First-principles data

crystal & symmetry & method & result \\
\hline
Tl$_3$SrZn$_2$F$_9$ & P$\bar{3}$m1 & DFT (r2SCAN) & m$_h$ (∥ ab) 2.3 mₑ; m$_h$* (∥ c) 24 mₑ \\
La$_4$RuRh$_2$ & C2/m & DFT (r2SCAN) & plasma frequency 2.61 eV; root-mean-square Fermi velocity 3.71 ×10⁵ m/s; bulk resistivity × electron mean free path 29.1 ×10⁻¹⁶ Ω m²; lowest free-carrier plasma energy 2.15 eV; maximum Drude plasma frequency 3.13 eV; ρ$_{0λ}$ along the best axis 20.7 ×10⁻¹⁶ Ω m² \\